Calculated properties

## ordered Sc0.5Ga0.5N in R-3m, +1% isotropic strain within the (0001) plane
DFT-HSE06 results
calculated energy gap: 2.66 eV

## Ge5C7 in P3m1, -3% biaxial strain in the (0001) plane
r²SCAN+SOC results
calculated energy gap: 0.00 eV